Computed values

Task: estimate the PBEsol result for CdLi2GeS2Se2 (space group C2) (remark: doubtful).
Answer: m_h* (harmonic average over directions) 0.572 mₑ

Q: What does MS1 give for strontium aluminum niobate (space group I4/m) (remark: doubtful)?
A: The average electron effective mass is 0.94 mₑ.

Task: estimate the HSEsol result for ZnMgO2 (space group C2/m) (-3% uniaxial strain along [010]).
Answer: calculated electronic band gap 3.9 eV
Measurements on Mg0.5Zn0.5O (alloy) find a band gap of 4.5 eV (film).

Q: What does PBEsol give for B2 cobalt monoaluminide?
A: The average volume per atom is 11 Å³/atom.

Task: estimate the HSE12s result for ZnMgSi2N4 (space group I-4).
Answer: calculated minimum direct band gap 5.036 eV

Task: estimate the LDA result for RhIrScMg (space group F-43m).
Answer: formation energy from the elements -0.7 eV per atom

Task: estimate the r²SCAN+SOC result for ZnMgPd10 (space group C2/m) (remark: doubtful: it includes the strain energy of another functional's geometry).
Answer: formation energy from the elements -0.3 eV per atom

Q: What does PBEsol give for Cu2Lu (space group Fd-3m)?
A: The average volume per atom is 16 Å³/atom.

Q: What does LDA give for Pd2NiIr3Sc6 (space group Cmmm) (remark: doubtful: it includes the strain energy of another functional's geometry)?
A: The formation energy from the elements is -0.9 eV per atom.

Task: estimate the PBEsol result for barium metagermanate (space group R-3) (-0.5% biaxial strain in the (11-20) plane).
Answer: calculated electronic band gap 3.4 eV

Task: estimate the HSE06 result for RuZr3 (space group Immm) (remark: without LO-TO splitting).
Answer: top zone-centre optical mode 215 cm⁻¹

Q: What does PET-OMAD-S (machine-learned potential) give for SnTiO4 (space group Pmma) (2 + 2 superlattice)?
A: The average κ_L at room temperature is 5.532 W/(m·K) and the average κ_L at room temperature (isotopically pure) is 5.554 W/(m·K).

Task: estimate the SevenNet-0 (machine-learned potential) result for HfCrSi2C4 (space group P3m1) (on the lattice of HfMoSi2C4).
Answer: lowest zone-center optical phonon frequency (negative if imaginary) 77.00 cm⁻¹

Task: estimate the PET-OMat-S (machine-learned potential) result for CdMgLa2 (space group P4/mmm).
Answer: average volume per atom 31 Å³/atom

Q: What does PBEsol give for BiNaSe2 (space group R-3m)?
A: The calculated electronic band gap is 1.0 eV.

Task: estimate the PBEsol+SOC result for SnAg3KSe4 (space group P-43m).
Answer: average electron effective mass 0.20 mₑ